Relaxed structures from a DFT study of Sn on Al's site at the threading mixed (a+c) dislocation in AlN (P63mc)

They can include metastable forms and reference structures, such as a clean host or a free molecule. Learned potentials proposed many of the starting structures, and made any amorphous part.

The defect in the dipole's cell (Al335N336Sn, charge +1), relaxed in r2SCAN:
672
Lattice="18.421 -18.8895 1.8583 18.7425 18.8895 -2.6399 0 0 9.9566" pbc="T T T"
N 22.887 11.659 -1.555
N 16.7 11.749 -1.481
Al 27.482 7.236 -1.401
N 19.823 11.701 -1.437
N 15.285 14.517 -1.381
Al 25.933 9.857 -1.269
N 18.453 14.425 -1.263
N 21.545 14.379 -1.293
Al 24.428 7.213 -1.078
Al 13.5 9.944 -1.149
Al 26.044 4.583 -1.035
Al 15.111 7.205 -1
Al 22.869 9.875 -1.005
Al 24.455 12.522 -1.027
N 20.373 17.1 -0.99
N 17.285 17.162 -0.986
Al 18.255 7.216 -0.887
Al 21.361 7.205 -0.912
Al 16.651 9.924 -0.947
Al 19.781 9.898 -0.899
Al 15.134 12.661 -0.945
Al 27.871 2.019 -0.764
Al 16.832 4.515 -0.797
Al 19.952 4.52 -0.767
Al 23.024 4.522 -0.838
Al 18.293 12.603 -0.807
Al 21.398 12.571 -0.833
Al 34.476 0.981 -0.661
Al 31.375 1.258 -0.699
Al 24.834 1.849 -0.667
Al 18.679 1.819 -0.575
Al 21.763 1.819 -0.596
Al 16.94 15.334 -0.62
Al 20.057 15.283 -0.591
Al 29.567 -0.498 -0.533
Al 23.586 -0.882 -0.372
Al 26.654 -0.808 -0.377
Al 18.892 18.008 -0.288
N 31.877 4.63 -0.151
Al 25.459 -3.568 -0.095
Al 9.437 0.452 -0.077
N 30.396 -4.275 -0.008
Al 6.546 0.775 0.048
Al 33.459 3.678 0.001
N 7.099 4.416 -0.016
Al 28.648 -3.467 0.127
Al 3.489 0.864 0.052
Al 27.195 -6.246 0.198
Al 13.18 -3.682 0.235
N 8.842 7.104 0.307
Al 5.436 3.536 0.385
N 29.027 4.583 0.383
N 10.378 4.271 0.481
N 27.449 7.233 0.476
N 10.412 9.923 0.466
Al 30.361 -6.127 0.555
N 8.714 -4.664 0.629
Al 8.624 3.433 0.6
N 25.9 9.875 0.615
Al 11.767 -6.368 0.712
Al 7.203 6.209 0.702
N 11.969 7.119 0.657
N 7.169 -7.277 0.789
N 26.048 4.557 0.843
N 24.415 7.209 0.809
N 13.522 9.949 0.768
N 32.617 -1.57 0.89
Al 30.556 3.719 0.865
Al 29.023 6.373 0.9
N 15.126 7.194 0.913
N 22.848 9.888 0.887
N 24.408 12.557 0.86
Al 10.25 -9.008 0.984
Al 10.27 -3.871 0.998
N 13.679 4.41 0.965
Al 10.368 6.125 1.045
N 18.267 7.21 1.017
N 21.363 7.201 0.983
Al 27.472 8.999 1.044
N 16.661 9.928 0.96
N 19.776 9.905 1
N 15.152 12.677 0.964
Al 32.207 -3.412 1.081
N 27.921 1.937 1.123
N 16.854 4.495 1.111
N 19.972 4.506 1.133
N 23.04 4.508 1.055
N 18.282 12.62 1.095
N 21.367 12.596 1.063
Al 8.739 -6.41 1.201
N 5.812 -4.576 1.158
N 34.458 1.051 1.247
N 31.349 1.504 1.199
N 24.865 1.823 1.234
Al 11.941 8.974 1.201
N 29.554 -0.546 1.344
N 12.501 1.608 1.328
N 15.607 1.76 1.315
N 18.703 1.8 1.327
N 21.79 1.802 1.305
Al 25.979 6.346 1.317
N 20.007 15.318 1.31
N 16.904 15.355 1.284
Al 27.6 3.727 1.4
Al 13.558 6.257 1.42
Al 24.404 8.986 1.371
Al 13.519 11.783 1.362
N 7.786 -1.969 1.492
N 20.53 -0.909 1.539
N 23.611 -0.902 1.528
N 26.671 -0.842 1.519
Al 12.163 3.437 1.541
Al 22.922 6.307 1.546
Al 15.076 9.022 1.459
Al 22.904 11.653 1.534
N 4.714 -1.837 1.594
N 11.315 -1.338 1.629
N 14.353 -1 1.636
N 17.443 -0.921 1.573
Al 34.25 -0.801 1.587
Al 24.603 3.632 1.649
Al 16.713 6.314 1.598
Al 19.835 6.312 1.635
Al 18.218 9.014 1.579
Al 21.327 8.991 1.55
Al 16.689 11.727 1.587
Al 19.823 11.686 1.642
N 18.845 18.048 1.608
N 22.326 -14.387 1.709
N 19.209 -14.338 1.726
Al 7.375 -3.75 1.722
N 22.353 -3.62 1.744
Al 31.31 -0.518 1.739
Al 15.322 3.581 1.719
Al 15.258 14.455 1.679
N 19.251 -3.616 1.761
N 25.486 -3.595 1.813
N 9.411 0.483 1.786
Al 18.448 3.613 1.778
Al 21.542 3.611 1.757
Al 18.436 14.387 1.809
Al 21.533 14.354 1.789
Al 18.832 -17.986 1.934
N 16.142 -14.282 1.891
N 20.938 -11.685 1.875
N 24.086 -11.734 1.933
N 22.557 -9.018 1.941
N 20.947 -6.317 1.884
N 24.073 -6.321 1.926
N 16.179 -3.637 1.868
N 6.554 0.815 1.937
Al 23.365 0.915 1.947
Al 26.449 0.985 1.891
Al 29.506 1.297 1.918
N 33.405 3.79 1.854
N 17.838 -11.647 1.978
N 19.437 -8.992 1.965
N 17.849 -6.309 1.968
Al 4.383 -3.647 1.97
N 28.67 -3.476 2.024
Al 14.128 0.831 2.01
N 3.503 0.894 1.951
Al 17.198 0.896 1.994
Al 20.281 0.905 1.98
N 16.348 -8.982 2.141
N 25.702 -9.025 2.064
N 27.224 -6.26 2.108
N 13.154 -3.763 2.103
Al 33.017 2.008 2.059
Al 17.28 17.104 2.085
Al 20.355 17.066 2.086
Al 20.74 -15.3 2.21
N 14.783 -6.344 2.191
Al 19.022 -1.803 2.214
Al 22.105 -1.802 2.193
Al 25.194 -1.769 2.208
Al 28.283 -1.645 2.21
Al 11.172 0.52 2.173
Al 17.678 -15.266 2.297
N 14.766 -11.622 2.265
Al 15.949 -1.825 2.286
Al 9.478 -1.48 2.327
Al 6.335 -1.02 2.271
Al 3.232 -0.928 2.323
N 5.456 3.571 2.291
Al 22.483 -12.616 2.425
Al 20.822 -4.507 2.385
Al 23.942 -4.499 2.412
Al 12.898 -1.971 2.394
Al 19.385 -12.578 2.454
Al 20.993 -9.9 2.517
N 13.271 -8.979 2.458
Al 19.413 -7.197 2.532
Al 22.515 -7.21 2.503
N 30.41 -6.128 2.478
Al 17.747 -4.504 2.459
N 8.636 3.435 2.489
Al 17.91 -9.876 2.627
Al 24.114 -9.928 2.561
Al 25.654 -7.195 2.61
N 11.718 -6.348 2.591
Al 27.119 -4.417 2.562
Al 8.189 1.592 2.645
Al 5.108 1.741 2.649
N 30.435 3.758 2.645
N 7.23 6.227 2.611
Al 16.328 -12.535 2.656
N 11.735 -11.608 2.693
Al 16.351 -7.199 2.7
Al 14.722 -4.551 2.657
Al 2.024 1.8 2.65
Al 27.253 -9.944 2.756
N 10.143 -3.668 2.77
N 28.948 6.384 2.774
Al 14.846 -9.852 2.891
N 10.207 -9.001 2.863
Al 28.804 -7.118 2.871
Al 31.973 4.656 2.875
N 27.421 8.985 2.929
Al 13.3 -7.207 3.017
N 32.165 -3.422 2.963
Al 7.106 4.376 3.046
N 10.422 6.126 2.968
Al 13.296 -12.478 3.098
N 8.686 -6.366 3.08
Al 11.704 -4.556 3.104
Al 30.431 -4.3 3.076
N 11.976 8.963 3.118
N 25.927 6.315 3.205
Al 11.789 -9.849 3.279
N 27.508 3.668 3.261
N 13.585 6.243 3.33
N 24.368 8.969 3.26
N 13.544 11.794 3.279
N 12.144 3.447 3.433
N 22.885 6.282 3.441
Al 8.814 7.09 3.367
N 15.093 9.021 3.37
N 21.309 8.984 3.446
N 22.888 11.658 3.424
Al 10.261 -7.247 3.453
N 34.221 -0.774 3.475
N 24.544 3.591 3.541
Al 29.043 4.655 3.453
N 16.709 6.301 3.503
N 19.812 6.295 3.535
N 18.216 9.013 3.482
Al 10.385 9.914 3.528
N 16.702 11.745 3.497
N 19.825 11.698 3.541
N 7.277 -3.668 3.587
N 31.297 -0.516 3.6
N 15.3 3.56 3.625
Al 10.426 4.298 3.567
Al 27.475 7.249 3.583
N 15.288 14.507 3.596
Al 8.831 -4.626 3.746
N 18.416 3.587 3.682
N 21.498 3.579 3.656
Al 11.951 7.127 3.717
Al 25.93 9.861 3.709
N 18.457 14.415 3.714
N 21.547 14.376 3.685
N 18.836 -17.946 3.835
N 23.323 0.877 3.848
N 26.42 0.948 3.791
N 29.515 1.309 3.806
Al 13.5 9.943 3.83
Al 7.216 -7.26 3.885
N 4.316 -3.602 3.861
N 14.102 0.797 3.906
N 17.163 0.862 3.893
N 20.24 0.871 3.881
N 33.029 2.022 3.924
Al 26.051 4.582 3.943
Al 24.425 7.213 3.9
Al 32.627 -1.661 3.953
N 11.153 0.55 4.048
Al 13.656 4.452 4.026
Al 15.111 7.204 3.979
Al 16.651 9.922 4.031
Al 22.868 9.875 3.973
Al 24.454 12.523 3.952
Al 15.135 12.656 4.034
N 17.297 17.136 3.988
N 20.378 17.093 3.988
N 20.752 -15.271 4.11
N 18.982 -1.837 4.113
N 22.069 -1.835 4.094
N 25.166 -1.804 4.109
N 28.253 -1.691 4.103
Al 23.026 4.522 4.141
Al 18.255 7.215 4.091
Al 21.361 7.204 4.066
Al 19.781 9.896 4.08
Al 21.399 12.57 4.145
N 17.671 -15.223 4.187
N 15.909 -1.865 4.182
N 9.423 -1.382 4.229
N 6.276 -0.967 4.174
N 3.176 -0.882 4.223
Al 27.872 2.031 4.216
Al 16.832 4.515 4.181
Al 19.952 4.519 4.211
Al 18.295 12.597 4.171
N 19.38 -12.559 4.349
N 22.493 -12.593 4.327
Al 5.826 -4.599 4.255
N 20.793 -4.529 4.285
N 23.928 -4.52 4.319
N 12.88 -2.025 4.273
Al 34.502 0.951 4.317
Al 31.392 1.241 4.3
Al 24.834 1.85 4.314
N 20.986 -9.893 4.417
N 19.388 -7.206 4.428
N 22.506 -7.217 4.407
N 17.705 -4.533 4.353
Al 12.503 1.674 4.398
Al 15.59 1.791 4.39
Al 18.679 1.819 4.403
Al 21.763 1.819 4.382
Al 16.945 15.32 4.357
Al 20.058 15.279 4.387
N 16.311 -12.505 4.538
N 17.888 -9.868 4.519
N 24.123 -9.923 4.469
N 25.665 -7.205 4.523
N 14.661 -4.587 4.541
N 27.122 -4.446 4.479
Al 29.567 -0.5 4.463
N 8.137 1.655 4.535
N 1.98 1.843 4.549
N 5.065 1.788 4.548
Al 17.361 -17.036 4.567
N 16.309 -7.211 4.588
Al 7.735 -2.045 4.59
Al 17.425 -0.895 4.65
Al 20.507 -0.891 4.616
Al 23.587 -0.881 4.607
Al 26.655 -0.807 4.602
N 27.28 -9.953 4.673
Al 4.687 -1.872 4.671
Al 11.288 -1.215 4.723
Al 14.34 -0.954 4.711
Al 18.895 17.999 4.686
Al 19.26 -14.369 4.806
Al 22.354 -14.416 4.782
N 14.81 -9.851 4.775
N 28.838 -7.132 4.79
Al 19.238 -3.596 4.84
Al 22.332 -3.601 4.818
Al 33.467 3.675 4.84
N 31.931 4.681 4.765
N 13.244 -7.233 4.901
Al 25.46 -3.568 4.884
Al 9.438 0.452 4.901
Al 16.244 -14.295 5
N 13.263 -12.473 4.966
Al 20.959 -11.696 4.954
Al 24.084 -11.746 5.002
Al 19.453 -8.984 5.047
Al 22.554 -9.014 5.016
Al 20.941 -6.303 4.962
Al 24.056 -6.306 4.999
N 11.621 -4.634 4.973
N 30.397 -4.278 4.971
Al 16.178 -3.607 4.953
Al 6.548 0.775 5.026
Al 3.493 0.862 5.031
N 7.102 4.416 4.962
Al 17.887 -11.651 5.067
Al 25.683 -9.025 5.132
Al 17.858 -6.29 5.051
Al 28.65 -3.468 5.107
N 11.742 -9.865 5.158
Al 16.383 -8.967 5.227
Al 27.195 -6.247 5.176
Al 13.18 -3.682 5.214
N 10.204 -7.275 5.332
Al 14.805 -6.316 5.284
N 28.953 4.666 5.307
N 8.843 7.104 5.285
Al 14.848 -11.606 5.36
Al 5.44 3.536 5.362
N 10.413 9.923 5.444
Al 30.361 -6.13 5.534
N 10.379 4.271 5.459
N 27.44 7.254 5.467
Al 13.316 -8.976 5.553
N 8.714 -4.665 5.607
Al 8.626 3.434 5.579
Al 30.499 3.829 5.608
N 11.969 7.12 5.635
N 25.894 9.883 5.594
Al 11.767 -6.369 5.69
Al 7.205 6.209 5.681
N 13.522 9.95 5.747
Al 11.771 -11.603 5.777
N 7.168 -7.274 5.766
N 26.044 4.561 5.824
N 24.409 7.213 5.787
N 24.406 12.561 5.839
N 32.619 -1.589 5.861
N 13.679 4.411 5.943
Al 29.016 6.41 5.885
N 15.126 7.195 5.891
N 16.661 9.929 5.938
N 22.846 9.89 5.865
N 15.152 12.678 5.944
Al 10.25 -9.011 5.96
Al 10.27 -3.872 5.975
N 23.039 4.509 6.033
Al 10.368 6.125 6.024
N 18.266 7.21 5.995
N 21.361 7.202 5.962
Al 27.467 9.016 6.025
N 19.775 9.907 5.979
N 21.366 12.598 6.041
N 5.813 -4.576 6.136
Al 32.209 -3.42 6.055
N 27.933 1.963 6.1
N 16.854 4.495 6.089
N 19.971 4.506 6.111
N 18.28 12.623 6.074
Al 8.739 -6.411 6.179
N 34.529 0.983 6.217
N 31.427 1.387 6.198
N 24.869 1.824 6.213
Al 11.941 8.974 6.179
N 29.55 -0.532 6.332
N 12.501 1.608 6.306
N 15.608 1.761 6.294
N 18.704 1.8 6.306
N 21.791 1.802 6.283
Al 25.972 6.351 6.292
Al 24.402 8.989 6.349
Al 13.519 11.784 6.341
N 20.006 15.32 6.288
N 16.9 15.361 6.264
Al 27.608 3.752 6.384
Al 13.558 6.257 6.398
Al 15.076 9.023 6.438
N 17.324 -16.998 6.462
N 7.787 -1.969 6.47
N 20.53 -0.909 6.517
N 23.611 -0.901 6.506
N 26.67 -0.837 6.495
Al 12.163 3.437 6.519
Al 22.92 6.308 6.525
Al 21.326 8.992 6.529
Al 22.903 11.654 6.512
N 4.716 -1.838 6.572
N 11.316 -1.337 6.607
N 14.353 -0.999 6.614
N 17.443 -0.92 6.551
Al 34.26 -0.84 6.563
Al 24.602 3.633 6.626
Al 16.712 6.314 6.576
Al 19.834 6.312 6.613
Al 18.217 9.014 6.557
Al 16.688 11.728 6.566
Al 19.822 11.688 6.62
N 18.841 18.05 6.585
N 22.333 -14.386 6.685
N 19.225 -14.337 6.7
Al 7.375 -3.75 6.7
N 19.252 -3.614 6.739
N 22.354 -3.619 6.722
Al 31.31 -0.525 6.722
Al 15.322 3.581 6.697
Al 21.542 3.611 6.735
N 33.564 3.665 6.698
Al 15.256 14.458 6.658
N 16.18 -3.636 6.846
N 25.487 -3.592 6.791
N 9.412 0.483 6.764
Al 18.448 3.613 6.756
Al 18.433 14.392 6.789
Al 21.532 14.356 6.768
Al 18.841 -17.988 6.91
N 16.191 -14.263 6.873
N 20.943 -11.684 6.853
N 24.088 -11.733 6.911
N 19.441 -8.989 6.944
N 22.558 -9.017 6.919
N 17.852 -6.306 6.946
N 20.948 -6.316 6.862
N 24.074 -6.32 6.904
Al 4.383 -3.647 6.948
N 6.557 0.815 6.915
N 3.51 0.892 6.929
Al 23.369 0.916 6.925
Al 26.465 0.994 6.862
Al 29.562 1.371 6.891
N 17.85 -11.641 6.959
N 25.703 -9.024 7.042
N 28.671 -3.472 7.003
Al 14.129 0.832 6.988
Al 17.198 0.896 6.972
Al 20.282 0.905 6.958
Al 33.087 1.909 6.971
N 16.356 -8.973 7.116
N 27.224 -6.258 7.086
N 13.155 -3.761 7.081
Al 17.273 17.117 7.067
Al 20.352 17.069 7.064
Al 20.75 -15.3 7.186
N 14.797 -11.593 7.241
N 14.784 -6.341 7.169
Al 19.022 -1.802 7.193
Al 22.106 -1.801 7.171
Al 25.195 -1.765 7.186
Al 28.284 -1.634 7.184
Al 6.335 -1.02 7.249
Al 11.172 0.52 7.152
Al 17.698 -15.265 7.27
Al 15.95 -1.824 7.264
Al 9.479 -1.482 7.306
Al 3.234 -0.93 7.301
N 5.462 3.571 7.27
Al 19.391 -12.579 7.431
Al 22.486 -12.616 7.403
N 13.275 -8.973 7.438
Al 17.748 -4.502 7.437
Al 20.823 -4.505 7.363
Al 23.943 -4.497 7.389
Al 12.899 -1.97 7.372
N 30.297 3.64 7.415
Al 20.995 -9.899 7.495
Al 24.115 -9.928 7.539
Al 19.415 -7.195 7.51
Al 22.516 -7.209 7.481
N 30.409 -6.127 7.456
Al 27.12 -4.414 7.54
N 8.639 3.435 7.469
Al 16.341 -12.531 7.631
Al 17.914 -9.872 7.603
Al 25.655 -7.194 7.588
N 11.718 -6.345 7.569
Al 14.722 -4.548 7.635
Al 8.19 1.592 7.623
Al 5.111 1.741 7.627
Al 2.033 1.796 7.627
N 7.231 6.227 7.59
N 11.725 -11.592 7.656
Al 27.253 -9.944 7.735
Al 16.355 -7.193 7.677
N 10.143 -3.666 7.747
N 10.205 -8.994 7.841
Al 28.804 -7.117 7.85
Sn 32.033 4.532 7.78
N 28.977 6.346 7.775
Al 14.857 -9.835 7.868
N 32.164 -3.421 7.941
N 10.423 6.126 7.946
N 27.428 8.979 7.909
Al 13.311 -12.441 7.996
Al 13.3 -7.202 7.994
Al 7.108 4.376 8.025
N 8.685 -6.363 8.058
Al 11.704 -4.553 8.082
Al 30.429 -4.297 8.053
N 11.976 8.964 8.096
N 25.928 6.314 8.179
N 24.369 8.969 8.238
Al 11.788 -9.841 8.251
N 27.507 3.671 8.256
N 13.585 6.243 8.309
Al 8.815 7.091 8.346
N 15.093 9.022 8.349
N 13.544 11.796 8.258
Al 10.261 -7.242 8.43
N 12.144 3.447 8.412
N 22.886 6.283 8.42
N 21.309 8.985 8.425
N 34.209 -0.763 8.458
N 24.541 3.59 8.518
Al 10.425 4.297 8.545
Al 29.057 4.604 8.477
N 16.709 6.301 8.481
N 19.812 6.296 8.513
N 18.216 9.015 8.46
Al 10.385 9.914 8.506
N 7.276 -3.666 8.566
N 31.294 -0.517 8.594
N 15.3 3.56 8.604
N 21.497 3.579 8.634
Al 8.831 -4.623 8.725
N 18.415 3.587 8.66
Al 11.952 7.127 8.695
N 18.858 -17.959 8.81
N 4.314 -3.601 8.84
N 23.322 0.876 8.826
N 26.418 0.946 8.766
N 29.514 1.314 8.776
Al 7.214 -7.255 8.864
Al 32.624 -1.66 8.937
N 14.101 0.797 8.884
N 17.163 0.862 8.871
N 20.239 0.871 8.859
N 33.004 2.073 8.865
N 11.152 0.551 9.027
Al 13.656 4.452 9.004
N 20.77 -15.275 9.088
N 18.981 -1.837 9.092
N 22.069 -1.836 9.072
N 25.165 -1.804 9.088
N 28.25 -1.69 9.08
N 17.723 -15.243 9.163
Al 5.825 -4.597 9.233
N 15.909 -1.865 9.16
N 9.422 -1.382 9.208
N 6.275 -0.966 9.152
N 3.174 -0.881 9.202
N 19.385 -12.562 9.328
N 22.496 -12.594 9.306
N 17.705 -4.532 9.331
N 20.793 -4.529 9.264
N 23.928 -4.52 9.297
N 12.88 -2.025 9.251
N 20.986 -9.893 9.395
N 24.124 -9.922 9.447
N 19.388 -7.207 9.406
N 22.506 -7.217 9.385
Al 12.502 1.674 9.376
Al 15.59 1.791 9.368
Al 17.386 -17.054 9.54
N 16.315 -12.524 9.522
N 17.887 -9.871 9.497
N 25.665 -7.205 9.501
N 14.661 -4.586 9.519
N 27.122 -4.446 9.457
N 8.136 1.655 9.514
N 1.973 1.843 9.528
N 5.062 1.789 9.527
N 16.31 -7.209 9.566
Al 7.734 -2.043 9.569
Al 4.685 -1.87 9.65
Al 17.425 -0.895 9.628
Al 20.507 -0.891 9.595
N 27.281 -9.952 9.652
Al 11.287 -1.215 9.702
Al 14.339 -0.954 9.689
Al 19.284 -14.374 9.786
Al 22.362 -14.417 9.761
N 14.816 -9.845 9.755
N 28.838 -7.131 9.768
Al 19.238 -3.595 9.818
Al 22.332 -3.601 9.796
N 13.265 -12.403 9.884
Al 20.962 -11.696 9.932
N 13.243 -7.232 9.879
Al 20.941 -6.303 9.94
Al 16.178 -3.607 9.932
Al 16.307 -14.322 9.96
Al 17.892 -11.655 10.044
Al 24.086 -11.745 9.981
Al 19.453 -8.986 10.025
Al 22.554 -9.014 9.994
Al 17.858 -6.289 10.03
Al 24.055 -6.306 9.977
N 11.62 -4.633 9.951
N 11.741 -9.866 10.135
Al 25.683 -9.025 10.11
Al 16.388 -8.963 10.208
Al 14.869 -11.592 10.339
N 10.203 -7.274 10.31
Al 14.805 -6.316 10.263
Al 13.317 -8.973 10.531
Al 11.772 -11.59 10.778
N 17.313 -16.997 11.439
